DFT results

hydroxylated monoclinic ZrO2(-111), with 4.5 bridging OH per nm², surface Zr atom (bonded to 7 O; 1.6 Å below the adsorbate-free surface's top heavy atom) beside reacted HCOOH (split into CHO2 (on Zr) and H (on O)), coverage 0.75 per nm² by HSE06 ΔSCF on r2SCAN+rVV10 geometries (remark: its lab check passed, but had no case like this; its calibration, in a metal, may not carry over; other products may be lower; less sure for a transition metal in a compound) => Zr 3d5/2 core-electron binding energy (CEBE) from the adsorbate-free substrate's vacuum level on a scale anchored to one measured line 185.90 eV
5-atom Cu nanocluster on a single-layer 1T-HfS2 nanosheet, adsorption only, no surface reaction by rev-vdW-DF2 (remark: the same calculation in r2SCAN+rVV10 missed its lab check; the flat form isn't level) => energy of the heaped or upright form less the flat-lying form -0.29 eV
dissociative (e,2e) reaction of gas-phase SbOCl3 leading to neutral SbOCl2 and the Cl⁺ ion by ωB97M-V//ωB97X-D3(BJ) (remark: not checked against measurements) => thermochemical threshold Eth(0 K) 15.56 eV
complexation reaction [ReO2F2(OH)(H2O)] + HF ⇌ [ReO2F3(H2O)] + H2O in aqueous medium by ωB97M-V/C-PCM//B3LYP-D4 with no outer waters (remark: not checked against measurements, and ωB97M-V/SMD's mean absolute error on binding constants is 8.1 log units) => log10(Keq) at T = 25 °C 0.0
hexagonal La2O3 (space group P-3m1), vacancy of O next to a vacancy of O, charge -2, spin 1, on the O site with 6 La at a mean 2.73 Å and the O site with 4 La at a mean 2.39 Å, about Cs symmetry, nucleus: La with 6 O at 2.34 to 2.73 Å, 6.73 Å from the atom with the most spin, mean of 2 alike by HSE06 (remark: hardly checked against measurements for such a metal; the orbital term is left out, and may be large; the isotropic part lacks core polarization) => lanthanum-139 principal hyperfine constant closest to zero 11.9 MHz, lanthanum-139 principal hyperfine constant A2 (second largest in magnitude) 12.2 MHz, lanthanum-139 principal hyperfine constant Azz (largest in magnitude) 15.1 MHz
amorphous Si3N4 with 4.3 NH2 and 4.3 NH per nm², reaction N-H* + MoCl5 → N-MoCl4* + HCl at a full inhibitor layer of 1,2-ethanedithiol (bound by ethanedithiol + NH2* → C2H5S2* + NH3; 3.4 per nm²), 1.16 nm² cell by HSE06-D3(BJ)//r2SCAN+rVV10 (remark: not checked against measurements; its edge-sharing tetrahedra may be unusually reactive; one patch of a glass that a learned potential made; the reference layer relaxed to a lower form; the slab has a lower form) => transition-state energy referenced to the reactants at infinite separation 1.07 eV, activation energy Ea referenced to the adsorbed state 2.27 eV, ΔETS = ETS(with inhibitor) − ETS(without inhibitor), best site on each surface 2.34 eV, energy change of reaction from isolated reactants to adsorbed products -0.25 eV, reaction energy to the fully separated products, referenced to the separated reactants -0.40 eV
a-TiO2 (4.1 OH/nm²), reaction O-H* + MoO2Cl2 → O-MoO2Cl* + HCl at a full inhibitor layer of acetylacetone (enol) (bound by Hacac + OH* → C5H7O2* + H2O; 2.0 per nm²), less one molecule per cell,, A = 1.46 nm² per cell by HSE06-D3(BJ)//r2SCAN+rVV10 (remark: not checked against measurements; one patch of a glass that a learned potential made) => reaction energy to the fully separated products, referenced to the separated reactants -0.66 eV
bare Au(111) surface, ordered monolayer of the phosphonic acid C4H11O3P (R-PO(OH)2 → RPO3H* + ½ H2, R = butyl), molecular coverage 3.92 nm⁻², 2 per periodic cell by BEEF-vdW on rev-vdW-DF2 geometries (remark: this kind of calculation missed its lab check; such changes were mostly too negative; without the herringbone reconstruction) => work function shift relative to the uncoated surface -0.83 eV
a-InGaZnO4, O atom (bonded to 1 In and 2 Ga; 2.32 Å from the defect) at interstitial H (charge +1; as a hydroxyl; nearest metals Zn at 2.5 Å, Ga at 2.5 Å, In at 2.6 Å, In at 3.4 Å and In at 3.4 Å) by r2SCAN (remark: such values missed their lab check; a learned potential made the glass) => C_Q (e²qQ/h) of ¹⁷O 6.53 MHz, quadrupolar asymmetry parameter ηQ 0.14
pristine TiN(100), reaction [C2H3O2]* + WF6 → F* + [C2H3O2]WF5* at a full inhibitor layer of acetic acid (bound by AcOH → C2H3O2* + ½ H2; 5.6 per nm²), A = 1.78 nm² per cell by r2SCAN+rVV10 (remark: an unconfirmed saddle) => transition-state W–O distance (reacting atoms) 2.00 Å, transition-state F–Ti distance (reacting atoms) 1.86 Å, transition-state W–F distance (reacting atoms) 2.43 Å, transition-state O–Ti distance (reacting atoms) 3.65 Å
amorphous In-Ga-Zn oxide (In:Ga:Zn = 1:3:6), O atom (bonded to 2 Ga and 1 Zn at 1.86 to 1.98 Å), defect-free, quenched sample 4 by LAK on r2SCAN geometries (remark: such values missed their lab check; a learned potential made the glass) => C_Q (e²qQ/h) of ¹⁷O 4.74 MHz
EtSH adsorbed on bare Mo(110), coverage 0.89 per nm², intact by vdW-DF2 (remark: the same calculation in r2SCAN+rVV10 missed its lab check; at best metastable, as a reacted form is lower in r2SCAN+rVV10) => adsorption energy, negative when adsorption is favourable -1.07 eV
bare Ru(0001) surface, ordered monolayer of the phosphonic acid C12H24F3O3P (R-PO(OH)2 → RPO3H* + ½ H2, R = 12,12,12-trifluorododecyl), molecular coverage 4.54 nm⁻², 2 per periodic cell by rev-vdW-DF2 => tail gauche bond count 0 per cell, ⟨N_bonds⟩ (molecule–surface) 3 per molecule, average length of the bonds between the molecule's oxygen and surface ruthenium 2.23 Å
the gas-phase reaction MoCl6 + H2O → MoCl5(OH) + HCl by CCSD(T)//PBE0-D3(BJ) (remark: not checked against measurements) => heat of reaction at 298 K (ΔH, negative if exothermic) -11.3 kJ mol⁻¹
rutile SnO2, V_O, charge +1, spin 1/2, about C2v symmetry, nucleus: Sn with 6 O at 2.05 to 2.09 Å, 4.82 Å from the atom with the most spin, mean of 4 alike by r2SCAN on HSE06 geometries => net spin within the atom's Voronoi cell 0.002 electrons
tungsten (110) surface with an ordered (2×1) oxygen adlayer in three-fold hollows at half-monolayer coverage, reaction MoF6 → MoF5* + F*, 10 Pa gas pressure, 1.13 nm² cell by transition-state theory on rev-vdW-DF2//r2SCAN+rVV10 (remark: this method missed its lab check on sticking probabilities; includes a rearrangement of the surface) => Arrhenius Ea of the reaction from the adsorbed state at 250 °C 0.09 eV, log10 of the rate constant from the adsorbed state in s⁻¹ at 250 °C 11.9, log10 of the forward turnover frequency in s⁻¹ at 250 °C, neglecting the reverse reaction 4.2
the gas-phase dissociative ionization e⁻ + SnCl2(NCMe) → SnCl2 + MeCN⁺ + 2 e⁻, NCMe: acetonitrile by ωB97M-V//ωB97X-D3(BJ) (remark: not checked against measurements) => thermochemical threshold Eth(0 K) 12.49 eV
one Mo atom on free-standing monolayer 1H-MoS2 with a vacancy of one Mo and all its six S neighbours, relaxed adsorption geometry by r2SCAN+rVV10 => QTAIM charge of Mo 0.66 e, Hirshfeld magnetic moment of Mo 0.00 μB, total spin moment of the cell 0 μB, minimum Mo–S distance 2.40 Å, shortest Mo-Mo separation 2.78 Å
amorphous SiO2 with a surface OH density of 4.1 nm⁻², band of the rock of CH3 bonded to Si (the 2nd highest in wavenumber of 3 such; one mode per cell) at the reacting site before the step O-H* + O-SiMe2(NMe2)* → (O)2SiMe2* + HNMe2 (earlier: SiMe2(NMe2)2 binds at O-H and loses NMe2 as HNMe2), in-plane cell area of 1.5 nm² by PBEsol (remark: not checked against measurements; one small patch, and a learned potential made the glass) => integrated IR absorption intensity per cell, polarised along the surface normal 0.1 km/mol
W substituted at the Ti position in non-crystalline Ti47N33O20, site average by RPBE on r2SCAN geometries (remark: not checked against measurements; a learned potential made the glass; sites were chosen for an easy hop of the host's atom) => Eb(solute–V_Ti), neighbouring pair, positive for attraction 0.06 eV
aniline adsorbed on Si0.5Ge0.5(100)-(2×1), with one H on each dimer atom, molecular adsorption, coverage 0.82 nm⁻² by ωB97M-V//r2SCAN+rVV10 (remark: not checked against measurements; one random arrangement of the alloy) => adsorption energy, negative when adsorption is favourable -0.49 eV
splitting of the free VS⁺ molecular ion into a singly charged vanadium cation and a neutral sulfur atom by ωB97M-V//ωB97X-D3(BJ) (remark: not checked against measurements; unsure, as CCSD(T) disagrees; spin-contaminated) => ΔE_diss(0 K) 3.18 eV
decomposition of adsorbed MoO2(HBr)(NH2)Br to adsorbed MoO2(NH2)Br and HBr over the Mo/N-terminated (001) surface of β-Mo2N by rev-vdW-DF2 (remark: this method missed its lab check; the barrier may be far too high, as the path may not begin at the reactant's lowest pose; no saddle, as the path falls straight to the products) => energy barrier of the proposed pathway from the adsorbed reactant 2.82 eV
alpha-Al2O3 (space group R-3c), Ge_Al-V_Al complex, charge +1, spin 3/2, about C3 symmetry, nucleus: Al with 6 O at 1.82 to 2.00 Å, 1.93 Å from the atom with the most spin, mean of 3 alike by PBEsol on HSE06 geometries (remark: a state with opposed spins is lower; the ground state is unsure; the isotropic part lacks core polarization) => isotropic component of the aluminum-27 hyperfine interaction -6.57 MHz, ²⁷Al anisotropic hyperfine constant b (A∥ = a + 2b) 0.32 MHz
adsorbed CH3C on the (111) surface of rhodium, in-plane cell area 1.01 nm² by rev-vdW-DF2 => Φ at 6.0 adsorbates per nm² 3.76 eV, average Bader charge per adsorbate at a coverage of 6.0 nm⁻² -0.23 e, Φ at 7.0 adsorbates per nm² 3.63 eV, average Bader charge per adsorbate at a coverage of 7.0 nm⁻² -0.24 e, Φ at 7.9 adsorbates per nm² 3.47 eV, average Bader charge per adsorbate at a coverage of 7.9 nm⁻² -0.24 e
the intrinsic stacking fault on (111) in a random fcc Ir0.75Pt0.25 alloy, without segregation by RPBE on r2SCAN geometries (remark: the same calculation in r2SCAN missed its lab check) => areal fault energy 328 mJ/m²
a free-standing (110) film of 8 cation layers cut from polar orthorhombic (Pca21) HfO2, polar axis c, with 3 NH3 taken up on each face per 36 Å² cell by one-shot HSE06 on r2SCAN+rVV10 orbitals and geometries (remark: not checked against measurements; some molecules are loosely bound and turn easily; sensitive to the arrangement of H; the k-mesh can miss a band edge) => energy from the valence band maximum to the vacuum level (average of both surfaces) 5.95 eV, electron affinity χ (two-surface average) 0.75 eV, calculated bandgap (counting any surface states) 5.2 eV
amorphous In-Ga oxide (In:Ga = 1:1), O atom (bonded to 1 In and 2 Ga at 1.86 to 2.18 Å), defect-free, quenched sample 3 by r2SCAN (remark: such values missed their lab check; a learned potential made the glass) => C_Q (e²qQ/h) of ¹⁷O 5.67 MHz, quadrupolar asymmetry parameter ηQ 0.73
aqueous-phase [CoF2(OH)(H2O)3], octahedral, spin multiplicity 1 by ωB97M-V/SMD//B3LYP-D4 with 12 explicit outer waters => total IAO charge of the explicit outer hydration shell 0.08 e
Si(100)(2×1) with H–Si–Si–H dimers after replacement of H by Br to a coverage of 6.8 × 10¹⁴ atoms/cm², recoil ejection of Br from the surface, primary knock-on atom Br in the topmost position, 1 Br–Si bond to the slab, directed along the normal toward vacuum, 1.18 nm² cell, 0 K by r2SCAN (remark: this method missed its lab check on differences between elements' cohesive energies) => neutral Br removal energy at frozen geometry 3.53 eV
BAs (space group F-43m), slip by 1/6[11-2] on (111), in the glide set, under 3% tensile strain along the plane's normal, counting the work against that constant stress by HSE06 on r2SCAN geometries (remark: not checked against measurements) => unstable SFE with out-of-plane relaxation only 2442 mJ/m², generalized stacking fault energy (GSFE) at the end of the slip path, relaxed only normal to the fault plane 13.6 mJ/m²
amorphous In-Ga-Zn oxide (In:Ga:Zn = 3:1:2), O atom (bonded to 2 In, 1 Ga and 1 Zn; 3.09 Å from the defect) at interstitial H (charge -1; as H on metal; nearest metals Ga at 1.8 Å, In at 1.8 Å, Zn at 2.9 Å, In at 3.0 Å and In at 3.3 Å) by HSE06 on r2SCAN geometries (remark: such values missed their lab check; a learned potential made the glass; usually not the lowest form at this charge) => C_Q (e²qQ/h) of ¹⁷O -1.62 MHz